## neutral aqueous hydrolysis of Si(OH)F₂-H at the Si–H bond, associative reaction in pure water with 3 more waters included explicitly
ωB97M-V/SMD//B3LYP-D4 results
remark: this method missed its lab check
ΔE_elec of the reactant complex vs. separated reactants: -29.9 kJ/mol
electronic energy of TS1 (Si–O bond formation) relative to the isolated reactants: -25.9 kJ/mol
electronic energy ΔE of the addition intermediate referenced to the free reactants: -34.8 kJ/mol
electronic energy of the second transition state relative to the separated reactants (Si-H breaks and 3 H transfers): 40.9 kJ/mol
ΔE_elec of the product complex vs. separated reactants: -97.5 kJ/mol

## aqueous-phase scission of the titanium–oxygen bond in TiF₃-OTi(OH)₃ (a molecular model for TiO₂) by the F⁻ ion, extra explicit waters: 3, etchant: 1 M, path: new group binds to the metal first
ωB97M-V/SMD//B3LYP-D4 results
remark: this method missed its lab check; includes the metal's uptake of water; the metal may hold too few waters; forms with a further bridge, which can be much lower, were left out
ΔE_elec of the reactant complex vs. separated reactants: -117.1 kJ/mol
electronic energy of the first transition state (Ti–F bond formation with hydrogen transfer) with respect to the isolated reactants: -81.0 kJ/mol
ΔE_elec of Int1 (incoming non-aqua ligand coordinated to the metal, bond not yet cleaved) relative to infinitely separated reactants: -153.6 kJ/mol
ΔE_elec of transition state TS2 (3-fold H transfer) vs. separated reactants: -98.4 kJ/mol
ΔE_elec (separated reactants → Int2, bond intact, new metal-bound group other than H2O): -135.0 kJ/mol
ΔE(TS3, Ti–O cleavage) relative to isolated reactants: -101.2 kJ/mol

## the aqueous cleavage of the Si-O bond of Si(OH)2F-OSi(OH)3 (a cluster model of SiO2) by OH⁻, 2 further explicit waters, etchant at 1 mol/L, associative path
ωB97M-V/SMD//B3LYP-D4 results
remark: this method missed its lab check
ΔE_elec of the reactant complex vs. separated reactants: -127.4 kJ/mol
electronic energy of the first transition state (Si–O bond formation with hydrogen transfer) with respect to the isolated reactants: -93.3 kJ/mol
electronic energy ΔE of the addition intermediate referenced to the free reactants: -138.4 kJ/mol
ΔE_elec of the Si–O bond-breaking transition state TS2 vs. separated reactants: -92.8 kJ/mol
ΔE_elec of the product complex vs. separated reactants: -113.5 kJ/mol

## the aqueous cleavage of the Ge-H bond of Ge(SiH3)(OH)2-H (a cluster model of SiGe) by F⁻, 3 further explicit waters, etchant at 1 mol/L, associative path
ωB97M-V/SMD//B3LYP-D4 results
remark: this method missed its lab check
ΔE_elec of the reactant complex vs. separated reactants: -49.1 kJ/mol
electronic energy of TS1 (Ge–F bond formation) relative to the isolated reactants: -27.4 kJ/mol
electronic energy of adduct IM1 with respect to the separated reactants: -35.8 kJ/mol
electronic energy of the bond-cleaved second intermediate (new substituent at the center) measured from the reactants at infinite separation: 66.0 kJ/mol
E_elec(TS3, H transfer) − ΣE_elec(isolated reactants): 72.1 kJ/mol
ΔE_elec of the product complex vs. separated reactants: -44.9 kJ/mol